DFT results

Formula & Space group & Method & Result \\
\hline
GeNb₃S₆ & P6₃/mcm & DFT (r2SCAN) & magnitude of the S quadrupole coupling constant 6.13 MHz; highest NQR transition frequency for S 3.25 MHz \\
YCr(BO3)2 & R-3 & r²SCAN+U & magnitude of the O quadrupole coupling constant 3.91 MHz; highest NQR transition frequency for O 1.05 MHz \\
Co₂Mg₃Si & Fd3̄m & DFT (r2SCAN) & magnitude of the Co quadrupole coupling constant 7.46 MHz; highest NQR transition frequency for Co 1.60 MHz; silicon electric field gradient (Vzz) -3.06 ×10²¹ V/m²; asymmetry parameter η of the Si EFG tensor 0.00 \\
BiCsGeS₄ & P2₁/c & r²SCAN+rVV10 & magnitude of the Bi quadrupole coupling constant 104 MHz; highest NQR transition frequency for Bi 17.0 MHz; germanium electric field gradient (Vzz) -2.69 ×10²¹ V/m²; asymmetry parameter η of the Ge EFG tensor 0.98; magnitude of the Ge quadrupole coupling constant 12.7 MHz; highest NQR transition frequency for Ge 1.95 MHz \\
MoMgLa₂O₆ & P1̄ & r²SCAN+U & magnitude of the Mg quadrupole coupling constant 2.91 MHz; highest NQR transition frequency for Mg 0.793 MHz; molybdenum electric field gradient (Vzz) -10.3 ×10²¹ V/m²; asymmetry parameter η of the Mo EFG tensor 0.13; magnitude of the Mo quadrupole coupling constant 5.50 MHz; highest NQR transition frequency for Mo 1.64 MHz \\
Cr₂BaP₂ & I4/mmm & DFT (r2SCAN) & magnitude of the Cr quadrupole coupling constant 9.92 MHz; highest NQR transition frequency for Cr 4.96 MHz; phosphorus electric field gradient (Vzz) 1.98 ×10²¹ V/m²; asymmetry parameter η of the P EFG tensor 0.00 \\
Ni₄SrAs₂ & R3̄m & DFT (r2SCAN) & magnitude of the As quadrupole coupling constant 52.4 MHz; highest NQR transition frequency for As 26.2 MHz \\
Sc3PtAl3Si2 & P-62m & DFT (r2SCAN) & magnitude of the Al quadrupole coupling constant 5.32 MHz; highest NQR transition frequency for Al 1.51 MHz; silicon electric field gradient (Vzz) -2.31 ×10²¹ V/m²; asymmetry parameter η of the Si EFG tensor 0.00 \\
GaAuTi & Immm & DFT (r2SCAN) & magnitude of the Ga quadrupole coupling constant 35.5 MHz; highest NQR transition frequency for Ga 18.3 MHz \\
CuGdCaS₃ & Cmcm & DFT (r2SCAN) & magnitude of the Gd quadrupole coupling constant 160 MHz; highest NQR transition frequency for Gd 80.9 MHz; copper electric field gradient (Vzz) 1.15 ×10²¹ V/m²; asymmetry parameter η of the Cu EFG tensor 0.64; magnitude of the Cu quadrupole coupling constant 6.12 MHz; highest NQR transition frequency for Cu 3.26 MHz \\
BiEu₂Ba₂AsO & I4mm & r²SCAN+rVV10 & magnitude of the Bi quadrupole coupling constant 24.8 MHz; highest NQR transition frequency for Bi 4.13 MHz; arsenic electric field gradient (Vzz) -1.34 ×10²¹ V/m²; asymmetry parameter η of the As EFG tensor 0.00; magnitude of the As quadrupole coupling constant 10.1 MHz; highest NQR transition frequency for As 5.05 MHz \\
GaPtTi & P6₃/mmc & DFT (r2SCAN) & magnitude of the Ga quadrupole coupling constant 41.6 MHz; highest NQR transition frequency for Ga 20.8 MHz \\
RbGeVSe₃ & P2₁/m & r²SCAN+rVV10 & magnitude of the Ge quadrupole coupling constant 44.2 MHz; highest NQR transition frequency for Ge 7.34 MHz; vanadium electric field gradient (Vzz) 3.34 ×10²¹ V/m²; asymmetry parameter η of the V EFG tensor 0.31; magnitude of the V quadrupole coupling constant 4.20 MHz; highest NQR transition frequency for V 0.892 MHz \\
KBe₂BO₃F₂ & R32 & DFT (r2SCAN) & magnitude of the Be quadrupole coupling constant 0.239 MHz; highest NQR transition frequency for Be 0.120 MHz; boron electric field gradient (Vzz) 2.64 ×10²¹ V/m²; asymmetry parameter η of the B EFG tensor 0.00; magnitude of the B quadrupole coupling constant 2.59 MHz; highest NQR transition frequency for B 1.29 MHz \\
AlPtPdBa & R3m & DFT (r2SCAN) & magnitude of the Pd quadrupole coupling constant 111 MHz; highest NQR transition frequency for Pd 33.4 MHz; aluminum electric field gradient (Vzz) 3.48 ×10²¹ V/m²; asymmetry parameter η of the Al EFG tensor 0.00; magnitude of the Al quadrupole coupling constant 12.3 MHz; highest NQR transition frequency for Al 3.70 MHz \\
Al₄Na₃KSe₆ & C2/m & r²SCAN+rVV10 & magnitude of the Al quadrupole coupling constant 12.1 MHz; highest NQR transition frequency for Al 3.64 MHz \\
PdNiCo & I4mm & DFT (r2SCAN) & magnitude of the Ni quadrupole coupling constant 7.98 MHz; highest NQR transition frequency for Ni 3.99 MHz; palladium electric field gradient (Vzz) 3.53 ×10²¹ V/m²; asymmetry parameter η of the Pd EFG tensor 0.00; magnitude of the Pd quadrupole coupling constant 56.3 MHz; highest NQR transition frequency for Pd 16.9 MHz \\
Al₂AuMg & Cmcm & DFT (r2SCAN) & magnitude of the Al quadrupole coupling constant 1.12 MHz; highest NQR transition frequency for Al 0.298 MHz \\
LuCo2CmO6 & Pmc21 & r²SCAN+U & magnitude of the Co quadrupole coupling constant 16.7 MHz; highest NQR transition frequency for Co 3.31 MHz \\
BiNaRbCs & P6₃mc & r²SCAN+rVV10 & magnitude of the Rb quadrupole coupling constant 2.00 MHz; highest NQR transition frequency for Rb 1.00 MHz; sodium electric field gradient (Vzz) 1.64 ×10²¹ V/m²; asymmetry parameter η of the Na EFG tensor 0.00; magnitude of the Na quadrupole coupling constant 4.14 MHz; highest NQR transition frequency for Na 2.07 MHz \\
SnScCa & P4/nmm & DFT (r2SCAN) & magnitude of the Sc quadrupole coupling constant 4.19 MHz; highest NQR transition frequency for Sc 0.898 MHz; tin electric field gradient (Vzz) 2.06 ×10²¹ V/m²; asymmetry parameter η of the Sn EFG tensor 0.00 \\
BiRuY₄ & C2/c & DFT (r2SCAN) & magnitude of the Bi quadrupole coupling constant 297 MHz; highest NQR transition frequency for Bi 49.3 MHz \\
Ti₂La₂O₅Se₂ & C2/m & DFT (r2SCAN) & magnitude of the Ti quadrupole coupling constant 17.8 MHz; highest NQR transition frequency for Ti 3.79 MHz; selenium electric field gradient (Vzz) 8.01 ×10²¹ V/m²; asymmetry parameter η of the Se EFG tensor 0.03 \\
Hf8ON2 & C2/m & DFT (r2SCAN) & magnitude of the N quadrupole coupling constant 1.34 MHz; highest NQR transition frequency for N 1.14 MHz \\
In₂K₃RbCl₆ & C2/m & r²SCAN+rVV10 & magnitude of the In quadrupole coupling constant 11.0 MHz; highest NQR transition frequency for In 1.83 MHz \\
LuVO4 & Cmcm & DFT (r2SCAN) & magnitude of the V quadrupole coupling constant 1.66 MHz; highest NQR transition frequency for V 0.355 MHz \\
CuLaSrTe₂S & Cmcm & r²SCAN+rVV10 & magnitude of the La quadrupole coupling constant 24.9 MHz; highest NQR transition frequency for La 5.31 MHz; copper electric field gradient (Vzz) 0.79 ×10²¹ V/m²; asymmetry parameter η of the Cu EFG tensor 0.67; magnitude of the Cu quadrupole coupling constant 4.19 MHz; highest NQR transition frequency for Cu 2.25 MHz \\
Nb₂TiS₆ & C2/m & r²SCAN+rVV10 & magnitude of the Nb quadrupole coupling constant 50.4 MHz; highest NQR transition frequency for Nb 8.39 MHz \\
GaCo₂Sc₅ & I4/mcm & DFT (r2SCAN) & magnitude of the Ga quadrupole coupling constant 1.61 MHz; highest NQR transition frequency for Ga 0.862 MHz \\
sodalite-type Li₄Be₃P₃O₁₂Br & - & DFT (r2SCAN) & magnitude of the O quadrupole coupling constant 5.77 MHz; highest NQR transition frequency for O 1.70 MHz; bromine electric field gradient (Vzz) 0.00 ×10²¹ V/m² \\
AlPt₂Ba & R3̄m & DFT (r2SCAN) & magnitude of the Al quadrupole coupling constant 12.1 MHz; highest NQR transition frequency for Al 3.64 MHz \\
ZnMnY₄ & P1̄ & DFT (r2SCAN) & magnitude of the Zn quadrupole coupling constant 6.88 MHz; highest NQR transition frequency for Zn 2.05 MHz \\